Calculated properties

compound	symmetry	system	method	calculated Kane energy of the transition across the least direct gap [eV]
Y2TiWO8	C2	gap: HSE06, wavelength: 589, thickness: 500	r2SCAN	0.01
Mg6GeO8	Fm-3m	gap: G0W0, wavelength: 150, thickness: 500	r2SCAN	9.44
InAsSe	Pnma	gap: HSE06, wavelength: 589, thickness: 500	r2SCAN	0.02
pyrochlore Lu2Sn2O7	-	gap: G0W0, wavelength: 589, thickness: 500	r2SCAN	0.00
AgMg2InTe4	I-42m	gap: HSE06, wavelength: 589, thickness: 500	r²SCAN+rVV10	9.19
Cd4TeSe3	Pmm2	gap: HSE06, wavelength: 589, thickness: 500	r2SCAN	2.46
CaAl2Se2S2	Cccm	gap: HSE06, wavelength: 589, thickness: 500	r2SCAN	0.00